formula  space group  system  theory  remark  result
Cu3ZrZn2  P-3m1  -  DFT-PBEsol  -  density ρ 8.117 g/cm³; mean nearest-neighbour distance 2.517 Å; cell length a 4.157 Å; c-axis length 5.640 Å; avg. distance from Zr to its 8 NNs 2.794 Å; avg. distance from Zn to its 8 NNs 2.582 Å
SnSiGe2  C2/m  -  PET-MAD-S 1.6 (machine-learned potential)  -  ΔHf 0.06 eV atom⁻¹
HfZrO4  Pc  -  PBE0@PBE  -  calculated Eg 6.75 eV
CuSe2  Pnnm  (010) surface, 15.6 Å film  MACE-MPA-0 (machine-learned potential)  -  surface energy γ 0.10 J/m²
Fe2Co  Cmme  (110) surface, 3.5 Å film  DFT-PBE  -  mean nearest-neighbour distance 2.305 Å; separation of the film's two opposite outermost atomic planes 2.185 Å; shortest nearest-neighbor distance 2.160 Å
CuO  P4_2/mmc  neutral missing Cu atom, 32-atom supercell  DFT-PBEsol  -  density of states N(E) averaged over approximately EF ± 0.4 eV 0.540 states/eV per atom
HfTiN2 (11-20)  P-6m2  film 9.1 angstroms in thickness  DFT-PBE  -  density of states N(E) averaged over approximately EF ± 0.2 eV 0.582 states/eV per atom
Ga2PAs  P3m1  (11-20) surface, 4.0 Å film  DFT-PBE  -  ionisation energy 5.62 eV
Ru4Ge3Si  R3  substitutional Bi on the Si site, sublattice concentration 1/4  DFT-PBE  doubtful: it includes the strain energy of another functional's geometry  substitution energy E_sub 3.00 eV
HfTiNbN3  Imm2  neutral missing Hf atom, 30-atom supercell  DFT-r2SCAN  -  density of states N(E) averaged over approximately EF ± 0.4 eV 0.344 states/eV per atom
WMo3  Cmmm  (010) surface, 6.7 Å film  DFT-PBEsol  -  mean nearest-neighbour distance 2.650 Å; separation of the film's two opposite outermost atomic planes 4.299 Å; shortest nearest-neighbor distance 2.642 Å
VO2  -  film with its surfaces parallel to the (100) planes, ≈11 Å thick, O → S substitution at the outermost O sites  vdW-DF-C09  -  density of states N(E) averaged over approximately EF ± 0.2 eV 0.487 states/eV per atom; spin polarization near the Fermi level 70.55 %; largest single-site spin moment (m_max) 1.226 Bohr magnetons